The (0 1 0) face of orthorhombic Bi2 Rh2 Y1 [Pmmn] (9.5 Å thick film) was studied in HSE06 hybrid DFT, where its N(E) within ~0.2 eV of EF equals 0.385 states/eV per atom. Within DFT-LDA, Mg_Sn in cubic SnO₂ [Pa-3] (substituted fraction x = 1/16) (remark: doubtful: it includes the strain energy of another functional's geometry) is found to have a substitution energy E_sub of 1.65 eV. Within DFT (PBEsol), Sb_Sn in hexagonal Ag1 Sc1 Sn1 [P6₃mc] (substituted fraction x = 1/12) is found to have a N(E) within ~0.4 eV of EF of 0.339 states/eV per atom. Neutral V_Ni in gersdorffite-P213 (NiAsS) (24-atom supercell) was studied in HISS, where its N(E) within ~0.4 eV of EF equals 0.283 states/eV per atom.